DFT results

crystal & space group & system & method & remark & result \\
\hline
K2PtF6 & P-3m1, trigonal & - & GGA-PBEsol & - & theoretical smallest direct gap 2.514 eV \\
PdCo3Ge2Si2 & Pm, monoclinic & - & SevenNet-l3i5 (machine-learned potential) & doubtful: it relaxed to a cell whose proportions differ from the given one's by over 8% & lowest optical phonon at the zone centre (negative if imaginary) 77.14 cm⁻¹ \\
AgCuIn2 & Pmm2, orthorhombic & 8 GPa & GGA-PBEsol & - & density of states within about 0.2 eV of the Fermi level 0.258 states/eV per atom; mean Fermi velocity 9.606 10⁵ m/s \\
TiTaCoAl3 & Amm2, orthorhombic & under biaxial strain of +2.25% in the (010) plane, other dimensions fixed & r2SCAN meta-GGA & - & theoretical band gap 0.0 eV \\